According to transition-state theory on rev-vdW-DF2//r²SCAN+rVV10 (no better than guessing on published processes), the initial uptake of GeCl4 with no inhibitor on bare Si(100), with buckled dimers (p(2×2)) versus methylated amorphous SiO2 (a model of SiOCH), with 2.8 Si-CH3 and 1.4 OH per nm² (precursor pressure of 10 Pa) (remark: this method missed its lab check on sticking probabilities; first steps on ideal surfaces, not a film's selectivity; one patch of a glass that a learned potential made; the slab may have a lower form; this approach missed its lab check on selectivity; uptake on bare Si may be too low) has a log10 uptake rate ratio (bare Si to SiOCH) at 400 °C of 7.8, a log10 uptake rate ratio (bare Si to SiOCH) at 500 °C of 7.0 and a log10 uptake rate ratio (bare Si to SiOCH) at 600 °C of 6.3.